crystal	space group	method	remark	result
KCu3Se2	C2/m	r2SCAN meta-GGA	-	shear modulus 16 GPa; Young's modulus 43 GPa
GdTa3O9	C2/c	r2SCAN+rVV10	the magnetic order is undecided	magnetic moment 0.54 μB per atom